First-principles data

Compound & Symmetry & System & Method & Remark & Result \\
\hline
wurtzite gallium(III) nitride & P6$_{3}$mc & tungsten on the gallium site, charge +2, spin 1/2, about Cs symmetry, nucleus: Ga with 4 N at 1.92 to 2.03 Å, 3.27 Å from the atom with the most spin, mean of 2 alike & r2SCAN on HSE06 geometries & - & ⁶⁹Ga nuclear quadrupole coupling eQV_zz/h 28.1 MHz; atomic spin population (Voronoi partitioning) 0.007 electrons \\
β-gallia & C2/m & complex of beryllium on the gallium site and calcium on the gallium site, charge -1, spin 1/2, on the Ga site with 4 O at a mean 1.84 Å and the Ga site with 6 O at a mean 2.00 Å, about C1 symmetry, nucleus: Ga with 4 O at 1.84 to 1.87 Å, 2.92 Å from the atom with the most spin & HSE & - & ⁶⁹Ga nuclear quadrupole coupling eQV_zz/h 21.6 MHz; EFG asymmetry (V$_{xx}$ − V$_{yy}$)/V$_{zz}$ 0.56; atomic spin population (Voronoi partitioning) -0.002 electrons; PAW-sphere s spin population of the atom -0.001 electrons; p-orbital spin population in the atom's PAW sphere -0.001 electrons \\
InGaZnO4 & P2/m & W on In's site next to interstitial F, Ga and Zn ordered in rows, charge +1, spin 1/2, on the In site with 6 O at a mean 2.19 Å, about Cs symmetry, nucleus: Ga with 5 O at 1.86 to 2.09 Å, 3.64 Å from the atom with the most spin & DD-PBE0 on HSE06 geometries & sensitive to the k-mesh & ⁶⁹Ga nuclear quadrupole coupling eQV_zz/h 23.3 MHz; atomic spin population (Voronoi partitioning) 0.001 electrons \\